Compound; Space group; Case; Functional; Remark; Result
amorphous HfO2 with 6.7 OH per nm²; -; "reaction O-[C3H9Si]* + Hf(NMe2)4 → O-Hf(NMe2)3* + [C3H9Si]NMe2 (Hf(NMe2)4 = tetrakis(dimethylamido)hafnium) at a full inhibitor layer of methoxytrimethylsilane (bound by SiMe3(OMe) + H* → SiC3H9* + CH4O; 2.5 per nm²), less one molecule per cell,, 1.19 nm² cell"; r2SCAN+rVV10; one patch of a glass that a learned potential made; "length of the reacting Si–N bond in the transition-state structure 1.91 Å; length of the reacting Hf–O bond in the transition-state structure 2.15 Å; length of the reacting Si–O bond in the transition-state structure 2.22 Å; length of the reacting Hf–N bond in the transition-state structure 2.27 Å"
Si; -; (N_i + O_i) complex, charge +1, Cs symmetry, local vibrational mode: the 3rd highest of 6; HSE06 at r2SCAN's lattice; -; harmonic wavenumber for a supercell of 64 lattice sites with single-k-point sampling 728 cm-1
a-SiO2 with 4.1 OH/nm²; -; "reaction O-H* + (O)2AlEt* → (O)3Al* + C2H6 (later ligand exchange; following O-H* + AlEt3 → O-AlEt2* + C2H6 and then O-H* + O-AlEt2* → (O)2AlEt* + C2H6; the grafted Al is bonded to two O of the surface), 1.45 nm² cell"; ωB97M-V//r2SCAN+rVV10; "not checked against measurements; may be largely strain; one patch of a glass that a learned potential made"; reaction energy ΔE_r to the isolated products 0.92 eV
symmetric (103)[010] tilt boundary of a β-Sn bicrystal; -; -; PBEsol; "not checked against measurements; the cut leaves faces that lie above the crystal's plain ones; may depend on the cell's size"; work of separation (W_sep) 0.84 J/m2
amorphous In-Ga oxide (In:Ga = 2:1); -; "In atom (bonded to 6 O; 3.85 Å from the defect) at an O vacancy holding one H (charge -1; as H on metal; the missing O was bonded to 3 In and 1 Ga; nearest metals In at 1.7 Å, Ga at 2.2 Å, In at 2.2 Å, Ga at 2.5 Å and Ga at 3.5 Å)"; r2SCAN; "not checked against measurements; a learned potential made the glass; metals trap two of the electrons, and in HSE06 such forms are almost never as stable as charge +1; without the cell's charged background, about 0.2 eV higher per unit of positive charge; with the core hole its sign may differ"; "initial-state contribution to the In 1s binding energy shift from the average over In atoms in the defect-free film -0.13 eV; In 1s binding energy shift in the initial-state approximation, relative to the same atom without the defect -0.10 eV"
phosphorus at the coincidence-lattice interface of ruthenium (0001) with the nitrogen-terminated (111) face of TiN; -; one solute atom per 1.01 nm², matched at 16:13 surface cells, rotated by 13.9°, TiN strained by 0.3% and 0.3%; r2SCAN; "not checked against measurements; an idealized interface, with no sites tried inside the TiN"; E_seg at the most favorable segregation site, relative to a substitutional site in bulk Ru (negative if bound) -0.78 eV
polar orthorhombic (Pca21) ZrO2 with Y on 12.5% of the cation sites, Ti on 6.25% of the cation sites and compensating vacancies on 3.12% of the O sites; -; stress-free, one quasi-random Zr26Y4Ti2O62 cell; r2SCAN+rVV10; the polar phase is strongly distorted; "effective number of nearest neighbors of Y 6.9; mean Y bond length 2.287 Å; effective number of nearest neighbors of Zr 6.6; mean Zr bond length 2.143 Å; effective number of nearest neighbors of Ti 5.3; mean Ti bond length 1.955 Å"
self-trapped holes (a peroxide at charge +2) in amorphous InGaZnO4; -; on atoms within a few Å of an O site at the top of the valence band, originally bonded to Zn at 1.87 Å, Zn at 1.90 Å, In at 2.06 Å, Fermi level at the conduction band minimum, against the perfect film; HISS; "a learned potential made the glass; not checked against measurements, and a related check on crystals missed; one site in one model"; energy of formation for charge state +2 4.76 eV
zinc-blende Si0.5Ge0.5; F-43m; Pd_Si, an ordered alloy, in its lowest form at each charge; DD-r2SCAN; not checked against measurements; "lowest eigenvalue of the elastic dipole tensor in charge state +1, with the Fermi level at the VBM (positive for lattice expansion) -2.5 eV; P_2 (principal elastic dipole components ordered P_1 ≤ P_2 ≤ P_3, positive = expansive), q = +1, E_F = E_VBM -1.5 eV; maximum principal elastic dipole, charge +1, E_F − E_VBM = 0 (positive for expansion) 6.5 eV"
O2(ads) on Rh(111) with an initial EtCp coverage of 1.9 per nm²; -; 1.57 nm² cell; rev-vdW-DF2; this method missed its lab check on clean surfaces; surface binding energy of the adsorbate, E_b (negative if bound) -1.97 eV
Ta2O5 (amorphous); -; reaction Ta-O + H2O → Ta-OH + H-O of one molecule with one Ta-O bond, at one 1.81 Å bond picked as typical, with the attacked Ta bonded to 5 O, and the leaving O to 2 Ta at an angle of 141° to the bond; r2SCAN+rVV10; "a learned potential made the glass; other bonds change too"; ZPVE contribution to the reactant-complex energy (w.r.t. the infinitely separated molecule and glass) 0.14 eV
amorphous multicomponent oxide with In, Ga and Zn cations in a mole ratio of 1:1:2; -; "O atom (bonded to 2 In and 2 Zn; 3.91 Å from the defect) at interstitial H (charge +1; as a hydroxyl; nearest metals Zn at 2.2 Å, Zn at 2.4 Å, Zn at 2.5 Å, Ga at 2.5 Å and In at 2.7 Å)"; HSE06 on r2SCAN geometries; "such values missed their lab check; a learned potential made the glass; the sign means little, as η is near 1"; ¹⁷O NMR quadrupolar coupling parameter C_Q -1.79 MHz
WSi2; I4/mmm; C11b structure, in shear on (013) along [100], other stresses relaxed; r2SCAN; -; "Cauchy shear stress at 1.4% shear strain 3.08 GPa; Cauchy shear stress at 3.5% shear strain 7.64 GPa; Cauchy shear stress at 7% shear strain 14.9 GPa; Cauchy shear stress at 10.5% shear strain 21.3 GPa; Cauchy shear stress at 14% shear strain 26.4 GPa; Cauchy shear stress at 17.5% shear strain 29.9 GPa"
AlN (10-10) facet with one Al–NH2 bond per top Al and one N–H bond per top N; -; "reaction N-AlMe(OiPr)* + NH2 → N-Al(OiPr)(CH2)* + NH3 (hydrogen abstraction by a radical; following N-H* + AlMe2(OiPr) → N-AlMe(OiPr)* + CH4; the grafted Al is bonded to one N and one NH2 of the surface), 0.93 nm² cell"; rev-vdW-DF2//r2SCAN+rVV10; not checked against measurements; "overall reaction energy ΔE (isolated reactants → isolated products) -0.51 eV; pre-desorption reaction energy E_rxn (vs. separated reactants) -0.74 eV; desorption energy of the gas-phase product 0.23 eV"
gas-phase dissociative ionization e⁻ + Hf(NEt2)4 → Hf(NEt2)3⁺ (rearranged) + NEt2 + 2 e⁻; -; -; B2GP-PLYP-D3(BJ)//ωB97X-D3(BJ); not checked against measurements; thermochemical threshold at 0 K 8.74 eV
gas-phase dissociation Mg(thd)2 → Mg(thd) + thd; -; thd: 2,2,6,6-tetramethyl-3,5-heptanedionato; r2SCAN-D4//ωB97X-D3(BJ); not checked against measurements; bond cleavage energy at 0 K 5.39 eV
a-TiO2 (4.1 OH/nm²); -; "reaction Ru(tmm)(CO)3 → Ru(tmm)(CO)2* + CO (Ru(tmm)(CO)3 = tricarbonyl(trimethylenemethane)ruthenium) at a full inhibitor layer of (dimethylamino)trimethylsilane (bound by SiMe3(NMe2) + H* → SiC3H9* + C2H7N; 3.4 per nm²), less one molecule per cell,, 1.46 nm² cell, gas at 10 Pa"; transition-state theory on r2SCAN+rVV10; "not checked against measurements; one patch of a glass that a learned potential made; with estimated vibrations"; "base-10 logarithm of the per-site net rate in s⁻¹ at 150 °C, assuming no competing reactions -14.6; base-10 logarithm of the per-site net rate in s⁻¹ at 250 °C, assuming no competing reactions -12.0; base-10 logarithm of the per-site net rate in s⁻¹ at 350 °C, assuming no competing reactions -10.2"
layered hexagonal ZnO doped with 25 cat% Cd, held flat; -; stress-free, one quasi-random Zn36Cd12O48 cell; PBEsol; not checked against measurements; "cell parameter a 3.509 Å; c 4.584 Å"
uncovered TiN(100) vs. amorphous Si3N4 functionalized with NH2 at 4.3/nm² and NH at 4.3/nm²; -; "initial uptake of bis(cyclopentadienyl)ruthenium after the inhibitor 3-hexyne (100 Pa; a full layer wherever it stays), precursor at 10 Pa"; transition-state theory on rev-vdW-DF2//r2SCAN+rVV10 (no better than guessing on published processes); "this method missed its lab check on sticking probabilities; first steps on ideal surfaces, not a film's selectivity; one patch of a glass that a learned potential made; the limits are for a further step that takes 1 s or no time; the slab has a lower form; this approach missed its lab check on selectivity; uptake on TiN(100) is rough"; "lower limit of lg(r_TiN(100)/r_Si3N4) at 150 °C 11.9; lower limit of lg(r_TiN(100)/r_Si3N4) at 250 °C 9.8; upper bound on log10(r_TiN(100)/r_Si3N4) at 150 °C 16.9; upper bound on log10(r_TiN(100)/r_Si3N4) at 250 °C 13.9"
C-type Y2O3; -; H_i, charge -1, atom: Y with 6 O at 2.24 to 2.39 Å and 1 H at 2.31 Å, 2.3 Å from the defect; PBEsol ΔSCF on r2SCAN geometries; such values missed their lab check, which had only other elements; "Y 3d core-level shift relative to the same site in the perfect crystal -0.31 eV; Y 3d XPS chemical shift vs. the mean of all yttrium sites in the defect-free crystal -0.34 eV"
bare bixbyite In2O3(111); -; reaction In* + 3 Htfac(g) → In vacancy holding 3 H + In(tfac)3(g) (tfac = trifluoroacetylacetonate) at a top In atom (originally bonded to 5 O), 1.78 nm² cell; ωB97M-V//r2SCAN+rVV10; r2SCAN+rVV10 missed its lab check on which materials etch; ΔE_rxn per atom removed (overall reaction) -1.35 eV
gas-phase dissociation Sn(SMe)4⁺ → Sn(SMe)3⁺ + SMe; -; -; ωB97M-V//ωB97X-D3(BJ); not checked against measurements; D(0 K) 1.15 eV
sapphire (Al2O3); -; Vac_Al, net spin 1 μB at charge -2 and 0 μB at charge -3; HISS; this method missed its lab check; "(2−/3−) charge transition level above the VBM 2.42 eV; (2−/3−) charge transition level below the CBM 7.02 eV"
gas-phase dissociative ionization e⁻ + GaMe2(CH2SiMe3) → GaMe(CH2SiMe3)⁺ + CH3 + 2 e⁻; -; -; B2GP-PLYP-D3(BJ)//ωB97X-D3(BJ); not checked against measurements; thermochemical threshold at 0 K 8.76 eV